DFT results

CaTeO$_3$ (Pca2$_1$); r2SCAN+rVV10; elastic constant C$_{11}$ 52.1 GPa; elastic constant C$_{12}$ 22.0 GPa; elastic constant C$_{13}$ 24.8 GPa; elastic constant C$_{22}$ 94.5 GPa; elastic constant C$_{23}$ 10.4 GPa; elastic constant C$_{33}$ 33.7 GPa
AlSnSbO6 (P-31c); r2SCAN + spin-orbit coupling; VB spin splitting 0.00 meV; valence-band spin-splitting constant 0.00 eV Å; spin-orbit-induced spin splitting in the conduction band 0.00 meV; spin-splitting strength α in the conduction band 0.00 eV Å
Hf$_2$Pd$_3$Au (P4mm); r²SCAN; ħω_p 4.20 eV; RMS Fermi velocity 6.44 ×10⁵ m/s; ρλ 18.4 ×10⁻¹⁶ Ω m²; ω$_p$,min 3.52 eV; largest principal value of ω$_p$ 4.50 eV; resistivity × MFP along the best axis 15.7 ×10⁻¹⁶ Ω m²
La$_4$YP$_5$ (I4/m); r2SCAN+rVV10; average partial charge on lanthanum by Bader partitioning 1.71 e; average partial charge on yttrium by Bader partitioning 1.88 e; average partial charge on phosphorus by Bader partitioning -1.74 e